DFT results

According to HSE06, MgMnPt2 [Pmmm] (at 1.5 GPa) has a computed band-gap energy of 0.00 eV.
According to PBE0, cubic RbGaH4 [F-43m] ((111) in-plane biaxial strain of +1%, no out-of-plane cell relaxation) has a computed band-gap energy of 6.64 eV.
According to LDA, tetragonal SrFeCoSi2 [I-4m2] ((001) plane strained biaxially by +2.25%) has a computed band-gap energy of 0.00 eV.
At the vdW-DF-cx level, CaAuSi [P4/nmm] shows a computed band-gap energy of 0.00 eV.
According to r2SCANh, triclinic Cu2GaAlOSe3 [P1] has a computed band-gap energy of 1.21 eV.
According to HSE06, rhombohedral GaAsTe2 [R-3m] has a computed band-gap energy of 0.00 eV.
At the optB88-vdW+SOC level, Cr2FeAl [Pmmm] (+2.4% biaxial strain in the (001) plane, other dimensions held) (remark: doubtful) shows a computed band-gap energy of 0.00 eV.
At the r2SCAN+SOC level, monoclinic MgZnHf4In6 [C2/m] shows a computed band-gap energy of 0.00 eV.
According to HSE06, tetragonal Rb2PdCl4 [P4/mmm] (in the K2PdCl4 lattice) has a computed band-gap energy of 3.20 eV.
According to r2SCAN+rVV10, Au [Fm-3m] (-3% biaxial strain in the (111) plane) has a computed band-gap energy of 0.00 eV. In experiments on unstrained Au (Fm-3m), the band gap is 0 eV (a metal, no gap).
According to HSE06, tetragonal Rh2ZnIn [P4/mmm] has a computed band-gap energy of 0.00 eV.
At the PBEsol level, tetragonal PdAuIn2 [P4/mmm] (in the PdNiIn2 lattice) shows a computed band-gap energy of 0.00 eV.
According to HISS, orthorhombic Mo3AlGa2Sb3 [Fmm2] has a computed band-gap energy of 0.00 eV.
At the r2SCAN+D3(BJ) level, trigonal TaMoS3Te [P3m1] shows a computed band-gap energy of 0.00 eV.
According to HSE06, rhombohedral CsSbCl6 [R-3] ((0001) in-plane biaxial strain of +2.4%, no out-of-plane cell relaxation) has a computed band-gap energy of 3.32 eV.
According to AM05, ZnPt2Si2 [C2/m] (on the lattice of MgPt2Si2) has a computed band-gap energy of 0.00 eV.